## cubic Ni (Fm-3m), Ag solute atom at the (111) surface, unreconstructed, with the B step (close-packed, with a triangular microfacet), on the vicinal (332) surface with terraces 11.3 Å wide, one Ag per 7.3 Å of step, with Ag attached to the step as an adatom
RPBE on rescaled PBEsol geometries results
magnetic moment of Ag: 0.0 μB

## gas-phase reaction Ir(MeCp)(cod) + NH3 → Ir(NH2)(cod) + MeCpH, cod: 1,5-cyclooctadiene
transition-state theory on ωB97M(2)//ωB97M-V results
remark: not checked against measurements; the saddle lies below the separated products; a species has a lower, rearranged form; the barrier from the reactants' complex may be much higher
log10 of the rate per molecule in s⁻¹ under 100 Pa of the co-reactant (200 °C): -18.6
log10 of the rate per molecule in s⁻¹ under 100 Pa of the co-reactant (300 °C): -13.7
log10 of the rate per molecule in s⁻¹ under 100 Pa of the co-reactant (400 °C): -10.3